First-principles data

| Formula | Space group | Case | Functional | Remark | Result |
|---|---|---|---|---|---|
| ZrS$_2$Br$_2$ | P$\bar{1}$ | isolated sheet, 4L | HSE06+D3(BJ) | - | conduction-band effective mass 3.00 mₑ |
| intermetallic HfTi$_2$Co$_2$Li$_3$ | Ama2 | - | MACE-MPA-0 (machine-learned potential) | - | ΔH$_f$ -0.01 eV/atom |
| strontium magnesium gold germanide Sr$_2$MgAu$_4$Ge$_3$ | P$\bar{4}$m2 | Ni$_{Au}$ (site 1 of 3), on 1 of 16 sublattice sites | HSE06 | - | energy of substitution 0.18 eV |
| Zr5In | P-62m | Pb substituting for In, 1 in 6 | MS-B86bl | - | electronic density of states near the Fermi level (within about 0.4 eV) 1.010 states/eV per atom |
| intermetallic Fe$_3$Al$_4$ | C2/m | - | PBEsol | - | ΔH$_f$ -0.33 eV/atom |
| intermetallic Zr$_3$Au$_3$Cu$_2$(10$\bar{1}$0) surface | P$\bar{6}$2m | 11.9 Å thick film | HSE06 | - | electronic density of states near the Fermi level (within about 0.2 eV) 0.698 states/eV per atom |
| Ba$_2$CuGeSi$_2$ | Fmmm | Ge$_{Si}^{0}$, simulation box of 24 atoms | r²SCAN | - | electronic density of states near the Fermi level (within about 0.4 eV) 0.302 states/eV per atom |
| intermetallic YAg$_2$Al$_2$ | P4/nmm | - | PET-OMAD-S (machine-learned potential) | - | average volume per atom 19.3 Å³ per atom |
| intermetallic TaMoCuAl$_8$ | Cm | V$_{Al}^{0}$ (next to 8 Al, 2 Mo and 2 Ta), simulation box of 33 atoms | r2SCAN+SOC | doubtful: the average over energy may be far from the value at the Fermi level itself, and can even change the other way | electronic density of states near the Fermi level (within about 0.4 eV) 0.296 states/eV per atom |
| WP4 | C2/c | - | r²SCAN | - | electronic density of states near the Fermi level (within about 0.4 eV) 0.118 states/eV per atom |
| intermetallic AgAl$_7$ | Fm$\bar{3}$m | Pd$_{Ag}$, on 1 of 4 sublattice sites | PET-OMat-S (machine-learned potential) | - | energy of substitution -1.60 eV |
| WP2 | C2/m | Sb substituting for W, 1 in 12 | HSE03 | - | electronic density of states near the Fermi level (within about 0.4 eV) 0.288 states/eV per atom |
| ScTaRuIr | F-43m | neutral Ta vacancy, 32-atom cell, from the pure elements | PET-OMat-S (machine-learned potential) | - | formation energy E$_f$ 1.07 eV |
| ordered Ga$_{0.75}$Al$_{0.25}$P$_{0.5}$Sb$_{0.5}$ | Pmm2 | V$_{Sb}^{0}$ (next to 4 Ga), simulation box of 32 atoms | LDA | - | computed electronic gap between occupied and empty levels 0.000 eV |
| tetragonal perovskite SrNbO$_3$(100) surface | I4/mcm | 5.7 Å thick film | r²SCAN | - | electronic density of states near the Fermi level (within about 0.2 eV) 0.582 states/eV per atom |
| Sn$_3$Ge$_7$Si$_2$ | C2 | V$_{Sn}^{0}$ (next to 2 Ge and 2 Sn), simulation box of 36 atoms | r²SCAN | - | electronic density of states near the Fermi level (within about 0.4 eV) 0.130 states/eV per atom |